{"formula": "Mg3TcH7 (magnesium technetium hydride)", "sg": "P63/mmc, No. 194", "xc": "r2SCAN meta-GGA", "V_zz at the Tc nucleus [×10²¹ V/m²]": 3.27, "η_Q(Tc)": 0.00, "Tc quadrupolar coupling magnitude [MHz]": 10.2, "max. NQR freq. (Tc) [MHz]": 1.70}
{"formula": "SnHBr3", "sg": "P21/c, No. 14", "xc": "r²SCAN+rVV10", "V_zz at the Sn nucleus [×10²¹ V/m²]": -8.25, "η_Q(Sn)": 0.40, "V_zz at the H nucleus [×10²¹ V/m²]": 1.62, "η_Q(H)": 0.03, "H quadrupolar coupling magnitude [MHz]": 0.112, "max. NQR freq. (H) [MHz]": 0.084}
{"formula": "VRh6Ga5 intermetallic", "sg": "Cmmm, No. 65", "xc": "r2SCAN meta-GGA", "V_zz at the V nucleus [×10²¹ V/m²]": -0.17, "η_Q(V)": 0.73, "V quadrupolar coupling magnitude [MHz]": 0.215, "max. NQR freq. (V) [MHz]": 0.044}
{"formula": "SrMgBi2 intermetallic", "sg": "I4/mmm, No. 139", "xc": "r²SCAN+rVV10", "V_zz at the Sr nucleus [×10²¹ V/m²]": 0.63, "η_Q(Sr)": 0.00, "Sr quadrupolar coupling magnitude [MHz]": 4.65, "max. NQR freq. (Sr) [MHz]": 0.774, "V_zz at the Mg nucleus [×10²¹ V/m²]": 0.07, "η_Q(Mg)": 0.00}
{"formula": "ScHfC (scandium hafnium carbide)", "sg": "Pmmn, No. 59", "xc": "r2SCAN meta-GGA", "V_zz at the Sc nucleus [×10²¹ V/m²]": 3.78, "η_Q(Sc)": 0.08, "Sc quadrupolar coupling magnitude [MHz]": 20.1, "max. NQR freq. (Sc) [MHz]": 4.30, "V_zz at the Hf nucleus [×10²¹ V/m²]": -25.0, "η_Q(Hf)": 0.02}
{"formula": "ordered Ba0.25Sr0.25Ca0.5S", "sg": "Imma, No. 74", "xc": "r²SCAN+rVV10", "V_zz at the Ba nucleus [×10²¹ V/m²]": 3.67, "η_Q(Ba)": 0.44, "Ba quadrupolar coupling magnitude [MHz]": 21.0, "max. NQR freq. (Ba) [MHz]": 10.8, "V_zz at the Sr nucleus [×10²¹ V/m²]": 1.69, "η_Q(Sr)": 0.50}
{"formula": "Cs3(B12H12)I", "sg": "R-3m", "xc": "r2SCAN meta-GGA", "V_zz at the Cs nucleus [×10²¹ V/m²]": -6.49, "η_Q(Cs)": 0.29, "Cs quadrupolar coupling magnitude [MHz]": 0.538, "max. NQR freq. (Cs) [MHz]": 0.114, "V_zz at the I nucleus [×10²¹ V/m²]": -1.73, "η_Q(I)": 0.00}
{"formula": "Sr2Pt4Zn3Ga intermetallic", "sg": "P-4m2, No. 115", "xc": "r2SCAN meta-GGA", "V_zz at the Sr nucleus [×10²¹ V/m²]": -0.83, "η_Q(Sr)": 0.24, "Sr quadrupolar coupling magnitude [MHz]": 6.15, "max. NQR freq. (Sr) [MHz]": 1.02, "V_zz at the Ga nucleus [×10²¹ V/m²]": 0.22, "η_Q(Ga)": 0.00}
{"formula": "Mn2Fe3Al3 intermetallic", "sg": "Immm, No. 71", "xc": "r2SCAN meta-GGA", "V_zz at the Mn nucleus [×10²¹ V/m²]": 1.10, "η_Q(Mn)": 0.11, "Mn quadrupolar coupling magnitude [MHz]": 8.75, "max. NQR freq. (Mn) [MHz]": 2.62}
{"formula": "Ni14GaP (nickel gallium phosphide)", "sg": "P4/mmm, No. 123", "xc": "r2SCAN meta-GGA", "V_zz at the Ga nucleus [×10²¹ V/m²]": 0.05, "η_Q(Ga)": 0.00, "Ga quadrupolar coupling magnitude [MHz]": 0.212, "max. NQR freq. (Ga) [MHz]": 0.106, "V_zz at the P nucleus [×10²¹ V/m²]": -0.11, "η_Q(P)": 0.00}
{"formula": "MgPd4Ga3 intermetallic", "sg": "R3, No. 146", "xc": "r2SCAN meta-GGA", "V_zz at the Mg nucleus [×10²¹ V/m²]": -1.11, "η_Q(Mg)": 0.00, "Mg quadrupolar coupling magnitude [MHz]": 5.33, "max. NQR freq. (Mg) [MHz]": 1.60, "V_zz at the Ga nucleus [×10²¹ V/m²]": -5.61, "η_Q(Ga)": 0.39}
{"formula": "Fe12Ge3As2", "sg": "R32, No. 155", "xc": "r2SCAN meta-GGA", "V_zz at the Ge nucleus [×10²¹ V/m²]": 5.64, "η_Q(Ge)": 0.40, "Ge quadrupolar coupling magnitude [MHz]": 26.7, "max. NQR freq. (Ge) [MHz]": 4.40, "V_zz at the As nucleus [×10²¹ V/m²]": -3.07, "η_Q(As)": 0.00}
{"formula": "TlZnInCl6 (thallium zinc indium chloride)", "sg": "P312, No. 149", "xc": "r²SCAN+rVV10", "V_zz at the In nucleus [×10²¹ V/m²]": 0.63, "η_Q(In)": 0.00, "In quadrupolar coupling magnitude [MHz]": 11.8, "max. NQR freq. (In) [MHz]": 1.96, "V_zz at the Cl nucleus [×10²¹ V/m²]": -10.5, "η_Q(Cl)": 0.63}
{"formula": "Cs3WCl8 (cesium tungsten chloride)", "sg": "Cmc21, No. 36", "xc": "r²SCAN+U+rVV10", "V_zz at the W nucleus [×10²¹ V/m²]": 28.1, "η_Q(W)": 0.12}
{"formula": "Bi2Pd(SeO3)4", "sg": "P21/c, No. 14", "xc": "r2SCAN meta-GGA", "V_zz at the Bi nucleus [×10²¹ V/m²]": -15.4, "η_Q(Bi)": 0.45, "Bi quadrupolar coupling magnitude [MHz]": 158, "max. NQR freq. (Bi) [MHz]": 25.8}
{"formula": "MgAg2Au9 intermetallic", "sg": "P4/mmm, No. 123", "xc": "r2SCAN meta-GGA", "V_zz at the Mg nucleus [×10²¹ V/m²]": -0.09, "η_Q(Mg)": 0.00, "Mg quadrupolar coupling magnitude [MHz]": 0.457, "max. NQR freq. (Mg) [MHz]": 0.137, "V_zz at the Ag nucleus [×10²¹ V/m²]": 0.20, "η_Q(Ag)": 0.00}
{"formula": "TaCoGa intermetallic", "sg": "P-62m, No. 189", "xc": "r2SCAN meta-GGA", "V_zz at the Ta nucleus [×10²¹ V/m²]": -19.1, "η_Q(Ta)": 0.81, "Ta quadrupolar coupling magnitude [MHz]": 1461, "max. NQR freq. (Ta) [MHz]": 291, "V_zz at the Ga nucleus [×10²¹ V/m²]": 5.81, "η_Q(Ga)": 0.28}
{"formula": "CaZrIrO6 (calcium zirconium iridium oxide)", "sg": "P-31c, No. 163", "xc": "r2SCAN meta-GGA", "V_zz at the Ca nucleus [×10²¹ V/m²]": -0.43, "η_Q(Ca)": 0.22, "Ca quadrupolar coupling magnitude [MHz]": 0.420, "max. NQR freq. (Ca) [MHz]": 0.090, "V_zz at the Zr nucleus [×10²¹ V/m²]": 6.33, "η_Q(Zr)": 0.02}
{"formula": "BaCeZn2Si2 (barium cerium zinc silicide)", "sg": "P-3m1, No. 164", "xc": "r2SCAN meta-GGA", "V_zz at the Ba nucleus [×10²¹ V/m²]": -8.41, "η_Q(Ba)": 0.02, "Ba quadrupolar coupling magnitude [MHz]": 48.0, "max. NQR freq. (Ba) [MHz]": 24.0, "V_zz at the Zn nucleus [×10²¹ V/m²]": 6.72, "η_Q(Zn)": 0.00}
{"formula": "BaRu2P2 (barium ruthenium phosphide)", "sg": "I4/mmm, No. 139", "xc": "r2SCAN meta-GGA", "V_zz at the Ba nucleus [×10²¹ V/m²]": -12.1, "η_Q(Ba)": 0.00, "Ba quadrupolar coupling magnitude [MHz]": 68.9, "max. NQR freq. (Ba) [MHz]": 34.5, "V_zz at the Ru nucleus [×10²¹ V/m²]": 5.84, "η_Q(Ru)": 0.00}
{"formula": "CaIr2Ga3 intermetallic", "sg": "Cmcm, No. 63", "xc": "r2SCAN meta-GGA", "V_zz at the Ca nucleus [×10²¹ V/m²]": -2.34, "η_Q(Ca)": 0.01, "Ca quadrupolar coupling magnitude [MHz]": 2.31, "max. NQR freq. (Ca) [MHz]": 0.495}
{"formula": "RbYMgTe3", "sg": "P21/m", "xc": "r²SCAN+rVV10", "V_zz at the Mg nucleus [×10²¹ V/m²]": -0.66, "η_Q(Mg)": 0.68, "Mg quadrupolar coupling magnitude [MHz]": 3.19, "max. NQR freq. (Mg) [MHz]": 0.889}
{"formula": "C6H4BrCu2N5", "sg": "Cc, No. 9", "xc": "r²SCAN+rVV10", "V_zz at the Br nucleus [×10²¹ V/m²]": -8.69, "η_Q(Br)": 0.60, "Br quadrupolar coupling magnitude [MHz]": 64.9, "max. NQR freq. (Br) [MHz]": 34.3}
{"formula": "CaAg2ZrF8 (calcium silver zirconium fluoride)", "sg": "I-4, No. 82", "xc": "r2SCAN meta-GGA", "V_zz at the Ca nucleus [×10²¹ V/m²]": 0.81, "η_Q(Ca)": 0.00, "Ca quadrupolar coupling magnitude [MHz]": 0.794, "max. NQR freq. (Ca) [MHz]": 0.170, "V_zz at the Zr nucleus [×10²¹ V/m²]": -3.82, "η_Q(Zr)": 0.00}
{"formula": "NaAgPuCl6 (sodium silver plutonium chloride)", "sg": "P-31c, No. 163", "xc": "r²SCAN+U", "V_zz at the Na nucleus [×10²¹ V/m²]": 0.162, "η_Q(Na)": 0.52, "Na quadrupolar coupling magnitude [MHz]": 0.407, "max. NQR freq. (Na) [MHz]": 0.212, "V_zz at the Ag nucleus [×10²¹ V/m²]": 0.23, "η_Q(Ag)": 0.62}
{"formula": "CaLa8Co2", "sg": "C2/m", "xc": "r2SCAN meta-GGA", "V_zz at the Ca nucleus [×10²¹ V/m²]": 3.14, "η_Q(Ca)": 0.40, "Ca quadrupolar coupling magnitude [MHz]": 3.10, "max. NQR freq. (Ca) [MHz]": 0.653, "V_zz at the Co nucleus [×10²¹ V/m²]": 10.2, "η_Q(Co)": 0.02}
{"formula": "PbUF6 (lead uranium fluoride)", "sg": "Cmme, No. 67", "xc": "r²SCAN+U", "V_zz at the Pb nucleus [×10²¹ V/m²]": 5.89, "η_Q(Pb)": 0.27}
{"formula": "Ba2GeSe5", "sg": "P21/c, No. 14", "xc": "r²SCAN+rVV10", "V_zz at the Ge nucleus [×10²¹ V/m²]": 5.50, "η_Q(Ge)": 0.35, "Ge quadrupolar coupling magnitude [MHz]": 26.1, "max. NQR freq. (Ge) [MHz]": 4.31}
{"formula": "La2ScRh4P3", "sg": "P-4m2", "xc": "r2SCAN meta-GGA", "V_zz at the La nucleus [×10²¹ V/m²]": 5.58, "η_Q(La)": 0.18, "La quadrupolar coupling magnitude [MHz]": 27.8, "max. NQR freq. (La) [MHz]": 5.93, "V_zz at the Sc nucleus [×10²¹ V/m²]": 2.04, "η_Q(Sc)": 0.00}
{"formula": "V3GaN (vanadium gallium nitride)", "sg": "Pm-3m, No. 221", "xc": "r2SCAN meta-GGA", "V_zz at the V nucleus [×10²¹ V/m²]": -9.43, "η_Q(V)": 0.03, "V quadrupolar coupling magnitude [MHz]": 11.9, "max. NQR freq. (V) [MHz]": 2.54, "V_zz at the Ga nucleus [×10²¹ V/m²]": -1.69, "η_Q(Ga)": 0.00}
{"formula": "VAsTe4", "sg": "C2/m, No. 12", "xc": "r²SCAN+rVV10", "V_zz at the V nucleus [×10²¹ V/m²]": 5.67, "η_Q(V)": 0.43, "V quadrupolar coupling magnitude [MHz]": 7.13, "max. NQR freq. (V) [MHz]": 1.50, "V_zz at the As nucleus [×10²¹ V/m²]": -5.55, "η_Q(As)": 0.90}
{"formula": "SrLaMnFeO6", "sg": "Pmma", "xc": "r²SCAN+U", "V_zz at the Mn nucleus [×10²¹ V/m²]": 3.23, "η_Q(Mn)": 0.07, "Mn quadrupolar coupling magnitude [MHz]": 25.8, "max. NQR freq. (Mn) [MHz]": 7.72, "V_zz at the Fe nucleus [×10²¹ V/m²]": -4.10, "η_Q(Fe)": 0.07}